Calculated properties

formula; space group; system; method; trace of the relaxation volume tensor for q = -1, EF at the VBM [Å^3]; V_rel (q = -1, EF = CBM) [Å^3]; linear strain dependence of the formation energy under in-plane biaxial tension on (001), defect charge -1, Fermi level pinned at the valence band edge [meV/%]; dE_f/dε for uniaxial stress ∥ [110] (ε > 0 in tension, q = -1, EF = E_VBM, min. over orientations) [meV/%]; upper limit over orientations of the formation energy vs. tensile strain slope, uniaxial stress along [110], charge -1, Fermi energy at the valence band edge [meV/%]
zinc-blende InP; F-43m; In on P's site, in its lowest form at each charge; r2SCAN; 18.6; 4.9; -72; -36; -36